First-principles data

Calculations on RbCoAsO4 in R-3, No. 148 with r²SCAN+U yield a conduction-band effective mass of 0.45 m_0.

Calculations on CaFe6As4 in P-6m2 with r2SCAN (remark: metallic, and in good metals electrons carry most of the heat) yield a K/μ of 1.48, a compressional wave velocity of 4.81 km/s, a S-wave velocity VS of 2.87 km/s, a Debye sound velocity vD of 3.18 km/s, a characteristic Debye temperature Θ of 382 K and a theoretical minimum κL of 0.96 W/mK.

With r2SCAN, we obtain for Co5Zn in P-62m, No. 189 a first-neighbor distance r(Co–Co) of 2.48 Å and a shortest Co–Zn bond length of 2.49 Å.

With r2SCAN, we obtain for Zr3TiSb2P2 in P3m1, No. 156 a ρλ product along the least favorable axis of 54.6 ×10⁻¹⁶ Ω m².

Calculations on Bi3S4 in C2/m, No. 12 with r²SCAN+rVV10 yield a G of 8.2 GPa, an elastic modulus of 23.2 GPa, a transverse contraction ratio of 0.42, a theoretical density of 6.47 g cm⁻³, an incompressibility K of 45.2 GPa and an A^U of 0.74.

Calculations on Ta12Sn3Bi in Pmmm, No. 47 with r2SCAN yield a free-carrier plasma frequency of 3.31 eV, a Fermi velocity vF (rms) of 2.81 ×10⁵ m/s, a ρ0λ product of 14.6 ×10⁻¹⁶ Ω m², a minimum plasma frequency of 3.28 eV, a plasma frequency along the direction where it is highest of 3.34 eV and a product of resistivity and electron mean free path along the most favourable axis of 14.1 ×10⁻¹⁶ Ω m².

Calculations on C16H21NOTi in P-1, No. 2 with HSE06 yield a calculated band gap of 3.5 eV.

Calculations on Ba2SrV2O8 in R-3m, No. 166 with r2SCAN yield an atomic volume of 15 A^3/atom.

Calculations on Sr2Pt4In3Ge in P-4m2, No. 115 with r2SCAN yield a mean Bader effective charge QB of Sr of 1.46 e, a mean Bader effective charge QB of Pt of -1.20 e, a mean Bader effective charge QB of In of 0.57 e and a mean Bader effective charge QB of Ge of 0.16 e.

Calculations on Ca2Rh4AlSi3 in P-4m2, No. 115 with r2SCAN yield a R at λ = 450 nm of 50 %, a R at λ = 550 nm of 56 %, a R at λ = 633 nm of 63 % and a R at λ = 650 nm of 64 %.

With r2SCAN, we obtain for Ca5Ga in P4/mmm, No. 123 an E_form of -0.2 eV per atom.

With r²SCAN+rVV10, we obtain for K3TmBi2S6 in C2/m, No. 12 a density of states effective mass for electrons of 1.1 m_0, a conduction-band effective DOS at 300 K of 3.1e+19 cm^-3, an energy difference between the first and second conduction bands of 1.00 eV, a hole effective mass of 0.97 m_0, a density of states effective mass of holes of 6.6 m_0 and a VB effective density of states at 300 K of 4.3e+20 cm^-3.